{"compound": "the reaction IrCp(CO)2* + O* → Ir(cyclo[CCHCHCHCH])(CO)2* + OH* on Ir(211) precovered with 7.7 O per nm²", "system": "1.82 nm² cell", "method": "harmonic transition-state theory on RPBE//rev-vdW-DF2", "remark": "an adsorbed state may be short-lived; may be too fast, as any rise to the separated fragments isn't counted", "log10 of the forward rate constant in s⁻¹ at 200 °C, per site at unit coverages": 4.2, "log10 of the forward rate constant in s⁻¹ at 300 °C, per site at unit coverages": 5.8, "log10 of the forward rate constant in s⁻¹ at 400 °C, per site at unit coverages": 6.9}
{"compound": "reaction Rh(CH3C(O)CHC(CH2)O)(acac)2* → Rh(acac)2* + CH3C(O)CHC(CH2)O* on Rh(111) precovered with 23.5 B per nm²", "system": "1.57 nm² cell, acac: acetylacetonate", "method": "harmonic transition-state theory on RPBE//rev-vdW-DF2", "remark": "the surface itself rearranges; the layer rearranges into a lower form than its reference; the layer has a lower arrangement that the search missed; counts from the reactant's rearranged layer; the search may have missed a lower arrangement of the layer", "lg(k_fwd/s⁻¹) at 200 °C": 10.6, "lg(k_fwd/s⁻¹) at 300 °C": 11.2, "lg(k_fwd/s⁻¹) at 400 °C": 11.6}